DFT results

magnesium (Mg) in No. 166
functional: PET-OMat-S (machine-learned potential)
elastic constant C44: 15.91 GPa
Poisson's ratio (Hill average): 0.253
longitudinal speed of sound in a polycrystal: 5.476 km/s
transverse speed of sound in a polycrystal: 3.151 km/s
elastic Debye temperature: 367.8 K
measured: Mg (P63/mmc): Poisson's ratio = 0.291, longitudinal speed of sound = 5.77 km/s (ultrasonic), transverse speed of sound = 3.1 km/s (293 K), Debye temperature = 406 K

Li2PbMgP2O8 in No. 147
functional: SevenNet-0 (machine-learned potential)
elastic constant C44: 44.94 GPa
Poisson's ratio (Hill average): 0.283
longitudinal speed of sound in a polycrystal: 5.528 km/s
transverse speed of sound in a polycrystal: 3.040 km/s
elastic Debye temperature: 450.9 K

Fe2Co3Pd3 in P4mm
functional: EAM (force field)
elastic constant C44: 95.43 GPa

SiGe11 in No. 156
functional: GFN1-xTB (tight binding)
elastic constant C44: 27.50 GPa
Poisson's ratio (Hill average): 0.298
Vickers hardness (empirical estimate): 4.904 GPa
longitudinal speed of sound in a polycrystal: 4.881 km/s
transverse speed of sound in a polycrystal: 2.617 km/s
elastic Debye temperature: 301.1 K

Y2PN in No. 123
functional: MACE-MPA-0 (machine-learned potential)
elastic constant C44: 63.51 GPa
Poisson's ratio (Hill average): 0.227
longitudinal speed of sound in a polycrystal: 6.525 km/s
transverse speed of sound in a polycrystal: 3.879 km/s
elastic Debye temperature: 479.0 K

BaSrBiCl in No. 123
functional: BLYP
remark: doubtful
elastic constant C44: 9.64 GPa
Poisson's ratio (Hill average): 0.239
longitudinal speed of sound in a polycrystal: 2.990 km/s
transverse speed of sound in a polycrystal: 1.750 km/s
elastic Debye temperature: 167.1 K

Cu2GaAlTe4 in I-4
functional: PET-MAD-S 1.6 (machine-learned potential)
elastic constant C44: 33.01 GPa

Ga5P4As in R3m
functional: GFN1-xTB (tight binding)
elastic constant C44: 33.28 GPa

Sn2PbSi in No. 115
functional: PET-MAD-S 1.6 (machine-learned potential)
elastic constant C44: 25.56 GPa
Poisson's ratio (Hill average): 0.308
longitudinal speed of sound in a polycrystal: 3.428 km/s
transverse speed of sound in a polycrystal: 1.807 km/s
elastic Debye temperature: 188.4 K

InBNP in No. 156
functional: r2SCAN
elastic constant C44: 51.78 GPa

ZnPbS2 in No. 166
functional: WC
elastic constant C44: 43.82 GPa
Poisson's ratio (Hill average): 0.329
longitudinal speed of sound in a polycrystal: 4.337 km/s
transverse speed of sound in a polycrystal: 2.189 km/s
elastic Debye temperature: 266.9 K

Cr in Im-3m
functional: PBEsol
elastic constant C44: 115.9 GPa
measured: C44 = 100 GPa (bcc, single crystal, 300 K, adiabatic)